Task: estimate the r²SCAN result for CaAgF₄ (I4/mcm).
Answer: formation energy -2.75 eV per atom

Q: What does HSE give for In2AlSb3 (Cm)?
A: The formation energy is 0.01 eV per atom.

Q: What does vdW-DF-cx give for NbWS4 (Amm2)?
A: The formation energy is -1.14 eV per atom.

Task: estimate the r²SCAN result for Mg₂CdP₂ (P3m1).
Answer: formation energy -0.55 eV per atom

Task: estimate the GGA-PBEsol result for ordered Cd₀.₅Hg₀.₅S₀.₂₅Te₀.₇₅ (P3m1).
Answer: formation energy -0.26 eV per atom

Task: estimate the HSE result for In6As2PSb3 (C2/m).
Answer: formation energy -0.03 eV per atom

Q: What does PET-MAD-S 1.6 (machine-learned potential) give for chalcopyrite ZnSiSb₂?
A: The formation energy is -0.03 eV per atom.

Q: What does GGA-PBEsol give for Li₃Ti₃Ir₃Sn₂Si (Imm2)?
A: The formation energy is -0.76 eV per atom.

Q: What does GGA-PBEsol give for CSiGe₂ (Pmm2)?
A: The formation energy is 0.38 eV per atom.

Q: What does MS1 give for stannite Cu2CdSiTe4 (I-42m)?
A: The formation energy is -0.16 eV per atom.

Task: estimate the LDA result for ReAlSi (P4/nmm) (remark: doubtful: it includes the strain energy of another functional's geometry).
Answer: formation energy -0.53 eV per atom

Q: What does GGA-PBEsol give for Fe₃Ni₅ (P2/m)?
A: The formation energy is -0.04 eV per atom.

Q: What does HSE give for TiRuCN (R-3m) (remark: doubtful: it includes the strain energy of another functional's geometry)?
A: The formation energy is -0.32 eV per atom.

Q: What does r²SCAN give for Bi2Si2O7 (C2/m)?
A: The formation energy is -2.24 eV per atom.

Q: What does HSE give for Ca3Mg (P63/mmc) (remark: doubtful: it includes the strain energy of another functional's geometry)?
A: The formation energy is 0.01 eV per atom.

Task: estimate the r²SCAN result for TaVMo₂ (Cmmm).
Answer: formation energy -0.09 eV per atom